compound & system & method & remark & result \\
\hline
zincite (OZn) & silver-silicon pair (Ag$_\text{Zn}$–Si$_\text{Zn}$), lowest-energy configuration for each charge state & r2SCAN & not checked against measurements & lowest principal value of the elastic dipole (positive if it expands the crystal) (charge +2, Fermi level at the valence band top) 3.2 eV; middle principal value of the elastic dipole (positive if it expands the crystal) (charge +2, Fermi level at the valence band top) 7.6 eV; highest principal value of the elastic dipole (positive if it expands the crystal) (charge +2, Fermi level at the valence band top) 10.7 eV \\
cubic O$_{3}$Sc$_{2}$ & aluminum-nitrogen pair (Al$_\text{Sc}$–N$_\text{O}$), lowest-energy configuration for each charge state & r2SCAN & the pair may not be bound; not checked against measurements & lowest principal value of the elastic dipole (positive if it expands the crystal) (charge -1, Fermi level at the valence band top) -6.7 eV; middle principal value of the elastic dipole (positive if it expands the crystal) (charge -1, Fermi level at the valence band top) -6.3 eV; highest principal value of the elastic dipole (positive if it expands the crystal) (charge -1, Fermi level at the valence band top) -3.5 eV \\